A N-on-O substitution (site 4 of 4) in monoclinic SnSi3O8 [#10] (12.5% N-doped) was studied in PBE, where its lattice parameter a equals 4.358 Å, its unit-cell parameter b equals 2.840 Å, its length of lattice vector c equals 8.969 Å, its mean distance between the dopant and its 3 nearest neighbours equals 1.974 Å and its atomic volume change ΔΩ/Ω_0 equals 1.705 %. orthorhombic WMo3 [#65] was studied in PBEsol, where its lattice parameter a equals 3.138 Å, its unit-cell parameter b equals 4.437 Å, its length of lattice vector c equals 8.882 Å, its crystallographic density D_x equals 12.66 g/cm3, its mean NN distance equals 2.714 Å and its smallest interatomic separation equals 2.713 Å. tetragonal Au2Mg [#139] was studied in r2SCAN, where its lattice parameter a equals 3.436 Å. A Sn-on-Al substitution (site 2 of 4) in triclinic InAl2Sb3 [#1] (1 out of 8) was studied in r2SCAN, where its lattice parameter a equals 4.505 Å, its unit-cell parameter b equals 7.733 Å, its length of lattice vector c equals 11.86 Å, its mean distance between the dopant and its 4 nearest neighbours equals 2.890 Å and its atomic volume change ΔΩ/Ω_0 equals 2.399 %. Within PBEsol, a Cl-on-S substitution in a sheet of SiS2 (1 out of 24) is found to have a lattice parameter a of 3.366 Å, a geometric thickness (center to center of the outermost atoms) of 2.728 Å, a mean distance between the dopant and its 2 nearest neighbours of 2.265 Å and a ΔA_atom/A_atom of 1.304 %. Within PBEsol, Sn substituting for Al in Al3V3N8 [R3] (1 in 6) is found to have a lattice parameter a of 9.785 Å, a length of lattice vector c of 5.908 Å, a mean distance between the dopant and its 4 nearest neighbours of 2.039 Å and an atomic volume change ΔΩ/Ω_0 of 2.711 %. A Ti-on-In substitution (site 1 of 3) in triclinic In3Al2AsP4 [#1] (1 out of 9) was studied in PBE, where its lattice parameter a equals 4.089 Å, its unit-cell parameter b equals 5.811 Å, its length of lattice vector c equals 10.84 Å, its mean distance between the dopant and its 4 nearest neighbours equals 2.451 Å and its atomic volume change ΔΩ/Ω_0 equals -0.945 %. orthorhombic In3GaTe4 [#63] was studied in r2SCAN, where its lattice parameter a equals 12.26 Å, its unit-cell parameter b equals 7.011 Å, its length of lattice vector c equals 12.22 Å, its crystallographic density D_x equals 5.847 g/cm3, its mean NN distance equals 2.853 Å and its average distance from Ga to its 4 nearest neighbors equals 2.660 Å. Within PBEsol, ZrTiSi2 [Pmc21] is found to have a lattice parameter a of 3.699 Å, a unit-cell parameter b of 5.137 Å and a length of lattice vector c of 6.737 Å. A Zr-on-La substitution in tetragonal LaPd2Ge2 [#139] (1 out of 5) was studied in r2SCAN, where its lattice parameter a equals 4.312 Å, its length of lattice vector c equals 10.19 Å, its mean distance between the dopant and its 16 nearest neighbours equals 3.277 Å and its atomic volume change ΔΩ/Ω_0 equals -2.682 %. monoclinic Bi2Sb2Te5Se [#8] was studied in PBE+D3(BJ), where its lattice parameter a equals 20.05 Å, its unit-cell parameter b equals 4.290 Å, its length of lattice vector c equals 7.429 Å, its crystallographic density D_x equals 7.218 g/cm3, its mean NN distance equals 3.003 Å and its lattice angle β of the conventional cell equals 97.11 degrees. A Si-on-Ga substitution (site 2 of 3) in cubic Pt4AlGa7 [#215] (1 out of 28) was studied in r2SCAN, where its lattice parameter a equals 5.923 Å, its mean distance between the dopant and its 4 nearest neighbours equals 2.474 Å and its atomic volume change ΔΩ/Ω_0 equals -0.344 %.